Q: What does HISS give for tetragonal Cs2MnF2Cl4 (1 0 0) (I4/mmm, No. 139) (t_film = 6.9 Å)?
A: The magnetic moment is 0.33 Bohr magnetons per atom.

Q: What does r²SCAN give for a (11-20) film of Ir2CoAl (about 8 Å thick, with Ag for the outermost Al)?
A: The magnetic moment is 0.50 Bohr magnetons per atom.

Q: What does r2SCAN+rVV10 give for Co3Ru3Ge2Si (P-62m)?
A: The magnetic moment is 0.75 Bohr magnetons per atom.

Q: What does HSE06 give for dittmarite-type KH2MnPO5 (1 0 0) (t_film = 8.5 Å) (remark: not the ground state)?
A: The magnetic moment is 0.50 Bohr magnetons per atom.

Task: estimate the LDA result for a (0001)-cut slab of Pt3Ag2 (~12 Å thick, outermost Pt replaced by Ru).
Answer: magnetic moment 0.30 Bohr magnetons per atom

Q: What does PBEsol give for ThCr2Si2-type ErFe2Ge2 (1 0 0) (t_film = 3.9 Å)?
A: The magnetic moment is 1.19 Bohr magnetons per atom.

Task: estimate the PBEsol result for monoclinic MgMnF4 (1 1 0) (C2/c, No. 15) (t_film = 9.2 Å).
Answer: magnetic moment 0.83 Bohr magnetons per atom

Task: estimate the N12 result for a (110) film of Ir2CoZn (about 8 Å thick, with Fe for the outermost Co).
Answer: magnetic moment 0.53 Bohr magnetons per atom

Q: What does HSE06 give for the (10-11) surface of CoPt2O6 (P-31m) (12.0 Å film)?
A: The magnetic moment is 0.44 Bohr magnetons per atom.

Q: What does PBEsol give for orthorhombic MnCr2WO8 (1 0 0) (Cmmm, No. 65) (t_film = 9.5 Å) (remark: not the ground state)?
A: The magnetic moment is 0.72 Bohr magnetons per atom.

Task: estimate the HSEsol result for the (010) surface of LiMnF4 (P21/c) (7.0 Å film).
Answer: magnetic moment 0.67 Bohr magnetons per atom

Task: estimate the r²SCAN result for orthorhombic VNbO4 (Cmm2, No. 35).
Answer: magnetic moment 0.32 Bohr magnetons per atom

Q: What does LDA+U give for Ba2CrNbO6 (Fm-3m) (remark: not the ground state)?
A: The magnetic moment is 0.30 Bohr magnetons per atom.

Q: What does optB88-vdW give for orthorhombic Fe4Co (0 1 0) (Fmmm, No. 69) (t_film = 5.9 Å)?
A: The magnetic moment is 2.42 Bohr magnetons per atom.

Task: estimate the r²SCAN result for hexagonal GdAgSi (10-10) (P-62m, No. 189) (t_film = 12.1 Å).
Answer: magnetic moment 2.36 Bohr magnetons per atom

Task: estimate the PBEsol result for rutile CrO2 (1 0 0) (P42/mnm, No. 136) (t_film = 8.8 Å).
Answer: magnetic moment 0.67 Bohr magnetons per atom

Q: What does r2SCAN+rVV10 give for monoclinic FeBi2F8 (0 1 0) (C2/m, No. 12) (t_film = 11.0 Å)?
A: The magnetic moment is 0.36 Bohr magnetons per atom.

Task: estimate the PBEsol+SOC result for the (001) surface of AmP (Fm-3m) (11.3 Å film).
Answer: magnetic moment 2.82 Bohr magnetons per atom

Task: estimate the HSE06 result for VPd5Cu4 (P4/mmm).
Answer: magnetic moment 0.27 Bohr magnetons per atom

Q: What does LDA give for hexagonal MnIr3 (P63/mmc, No. 194) (remark: not the ground state)?
A: The magnetic moment is 0.41 Bohr magnetons per atom.

Q: What does r²SCAN give for tetragonal CoPt2 (1 0 0) (I4/mmm, No. 139) (t_film = 5.4 Å)?
A: The magnetic moment is 0.97 Bohr magnetons per atom.

Task: estimate the HSE06 result for tetragonal MnFe4Al3 (1 1 0) (P4/mmm, No. 123) (t_film = 4.0 Å).
Answer: magnetic moment 1.89 Bohr magnetons per atom

Q: What does PBEsol give for tetragonal CeNi2P2 (1 0 0) (I4/mmm, No. 139) (t_film = 3.9 Å)?
A: The magnetic moment is 0.21 Bohr magnetons per atom.

Q: What does HSE06 give for β-RbCrCl3 (1 1 0) (t_film = 12.0 Å) (remark: not the ground state)?
A: The magnetic moment is 0.80 Bohr magnetons per atom.